DFT results

| crystal | system | theory | result |
|---|---|---|---|
| pair of neutral Si and Cl atoms in vacuum | spin treatment: unrestricted, state: lowest found | scalar-relativistic r2SCAN | expectation value of S² (0.4 Å apart) 3.76; expectation value of S² (0.45 Å apart) 3.76; expectation value of S² (0.5 Å apart) 3.76; expectation value of S² (0.6 Å apart) 0.75; expectation value of S² (0.7 Å apart) 0.75; expectation value of S² (0.8 Å apart) 0.75 |
| pair of neutral He and Cu atoms in vacuum | spin treatment: unrestricted, state: lowest found | scalar-relativistic r2SCAN | expectation value of S² (0.6 Å apart) 0.75; expectation value of S² (0.7 Å apart) 0.75; expectation value of S² (0.8 Å apart) 0.75; expectation value of S² (0.9 Å apart) 0.75; expectation value of S² (1 Å apart) 0.75; expectation value of S² (1.1 Å apart) 0.75 |
| pair of neutral H and Pd atoms in vacuum | spin treatment: unrestricted, state: lowest found | scalar-relativistic r2SCAN | expectation value of S² (0.05 Å apart) 0.75; expectation value of S² (0.07 Å apart) 0.75; expectation value of S² (0.1 Å apart) 0.75; expectation value of S² (0.125 Å apart) 0.75; expectation value of S² (0.15 Å apart) 0.75; expectation value of S² (0.2 Å apart) 0.75 |
| an isolated pair of neutral As and Hg atoms | lowest electronic state found, spin-unrestricted | scalar-relativistic r2SCAN | expectation value of S² (0.35 Å apart) 1.76; expectation value of S² (0.4 Å apart) 0.75; expectation value of S² (0.45 Å apart) 0.76; expectation value of S² (0.5 Å apart) 0.76; expectation value of S² (0.6 Å apart) 0.75; expectation value of S² (0.7 Å apart) 0.75 |
| pair of neutral Ca and Br atoms in vacuum | spin treatment: unrestricted, state: lowest found | scalar-relativistic r2SCAN | expectation value of S² (0.25 Å apart) 0.75; expectation value of S² (0.3 Å apart) 0.75; expectation value of S² (0.35 Å apart) 0.75; expectation value of S² (0.4 Å apart) 0.75; expectation value of S² (0.45 Å apart) 0.76; expectation value of S² (0.5 Å apart) 0.75 |
| an isolated pair of neutral Ga and I atoms | lowest electronic state found, spin-unrestricted | scalar-relativistic r2SCAN | expectation value of S² (2.2 Å apart) 0.00 |
| pair of neutral Zn and Hf atoms in vacuum | spin treatment: unrestricted, state: lowest found | scalar-relativistic r2SCAN | expectation value of S² (1.4 Å apart) 6.01; expectation value of S² (1.5 Å apart) 6.01; expectation value of S² (1.6 Å apart) 6.01; expectation value of S² (1.8 Å apart) 6.01; expectation value of S² (2 Å apart) 6.01; expectation value of S² (2.2 Å apart) 2.28 |
| pair of neutral Na and Rb atoms in vacuum | spin treatment: unrestricted, state: lowest found | scalar-relativistic r2SCAN | expectation value of S² (1.1 Å apart) 0.00; expectation value of S² (1.2 Å apart) 0.00; expectation value of S² (1.3 Å apart) 0.00; expectation value of S² (1.4 Å apart) 0.00; expectation value of S² (1.5 Å apart) 0.00; expectation value of S² (1.6 Å apart) 0.00 |
| an isolated pair of neutral V and Rb atoms | lowest electronic state found, spin-unrestricted | scalar-relativistic r2SCAN | expectation value of S² (1.2 Å apart) 6.01; expectation value of S² (1.3 Å apart) 6.01; expectation value of S² (1.4 Å apart) 6.02; expectation value of S² (1.5 Å apart) 6.03; expectation value of S² (1.6 Å apart) 6.05; expectation value of S² (1.8 Å apart) 6.12 |
| pair of neutral O and W atoms in vacuum | spin treatment: unrestricted, state: lowest found | scalar-relativistic r2SCAN | expectation value of S² (0.2 Å apart) 0.00; expectation value of S² (0.25 Å apart) 0.00; expectation value of S² (0.3 Å apart) 0.00; expectation value of S² (0.35 Å apart) 0.00; expectation value of S² (0.4 Å apart) 0.00; expectation value of S² (0.45 Å apart) 0.00 |
| pair of neutral H and Lu atoms in vacuum | spin treatment: unrestricted, state: lowest found | scalar-relativistic r2SCAN | expectation value of S² (0.7 Å apart) 0.00; expectation value of S² (0.8 Å apart) 0.00; expectation value of S² (0.9 Å apart) 0.00; expectation value of S² (1 Å apart) 0.00; expectation value of S² (1.1 Å apart) 0.00; expectation value of S² (1.2 Å apart) 0.00 |
| pair of neutral Na and Bi atoms in vacuum | spin treatment: unrestricted, state: lowest found | scalar-relativistic r2SCAN | expectation value of S² (0.6 Å apart) 0.00; expectation value of S² (0.7 Å apart) 0.00; expectation value of S² (0.8 Å apart) 0.22; expectation value of S² (0.9 Å apart) 0.00; expectation value of S² (1 Å apart) 0.00; expectation value of S² (1.1 Å apart) 0.00 |
| pair of neutral Lu and Ir atoms in vacuum | spin treatment: unrestricted, state: lowest found | scalar-relativistic r2SCAN | expectation value of S² (1 Å apart) 0.07; expectation value of S² (1.1 Å apart) 0.11; expectation value of S² (1.2 Å apart) 0.18; expectation value of S² (1.3 Å apart) 0.23; expectation value of S² (1.4 Å apart) 0.24; expectation value of S² (1.5 Å apart) 0.17 |
| pair of neutral La and Pt atoms in vacuum | spin treatment: unrestricted, state: lowest found | scalar-relativistic r2SCAN | expectation value of S² (1.5 Å apart) 0.76; expectation value of S² (1.6 Å apart) 0.75; expectation value of S² (1.8 Å apart) 0.75; expectation value of S² (2 Å apart) 0.75; expectation value of S² (2.2 Å apart) 0.75 |
| pair of neutral Zn and Ga atoms in vacuum | spin treatment: unrestricted, state: lowest found | scalar-relativistic r2SCAN | expectation value of S² (0.6 Å apart) 0.75; expectation value of S² (0.7 Å apart) 0.76; expectation value of S² (0.8 Å apart) 0.76; expectation value of S² (0.9 Å apart) 3.75; expectation value of S² (1 Å apart) 3.75; expectation value of S² (1.1 Å apart) 3.76 |
| pair of neutral S and La atoms in vacuum | spin treatment: unrestricted, state: lowest found | scalar-relativistic r2SCAN | expectation value of S² (1.2 Å apart) 3.75; expectation value of S² (1.3 Å apart) 3.76; expectation value of S² (1.4 Å apart) 0.96; expectation value of S² (1.5 Å apart) 0.98; expectation value of S² (1.6 Å apart) 0.76; expectation value of S² (1.8 Å apart) 0.75 |